Within VASP (PBE), Sn in +1% strained Si(001) in the presence of As (Δμ = −0.47 eV) is found to have a clearing threshold in Δμ of -0.856 eV, a mean surface stress ⟨f⟩ of 1.73 N/m, a distance to the nearest phase boundary of 0.39 eV and a segregation energy E_seg of -0.514 eV.